Simulation summary

According to r²SCAN, the (010) face of AgGe2As3 (Cc) (d_slab = 6.1 Å) has a work function of 4.95 eV.
At the r2SCAN0 level, a neutral I vacancy (VI) (site 2 of 5) in Cs2Hg3I8 (cesium mercury iodide) (Cm) (simulation box of 26 atoms) (remark: doubtful) shows a computed widest gap near the Fermi level of 1.955 eV.
When HfGeO4 (I41/a) is measured, a = 4.849 Å (scheelite, X-ray diffraction). At the HSE level, scheelite HfGeO4 shows a lattice constant a of 4.852 Å and a lattice constant c of 10.51 Å.
At the r²SCAN level, OsGe (osmium germanide) (P213) shows a volume of 14.8 Å³/atom.
According to r²SCAN, the (100) face of Ca3Hf2TaN6 (calcium hafnium tantalum nitride) (C2/m) (d_slab = 13.9 Å) has a surface energy of 1.15 J/m2.
At the r2SCAN+D3(BJ) level, Ir substituting for Se (site 3 of 3) in ZrSe3 (P21/m) (1 in 24) (remark: doubtful: it includes the strain energy of another functional's geometry) shows a substitution energy of 4.07 eV.
According to rMS-RPBEl, the (101) face of intermetallic Mg2Pt (I4/mcm) (d_slab = 10.5 Å) has a work function of 3.74 eV.
According to HSE, a substitutional Bi impurity at the Sn site (BiSn) in 312 MAX phase Hf3C2Sn (1/6 substitution) has a density of states within about 0.4 eV of the Fermi level of 0.223 states/eV per atom.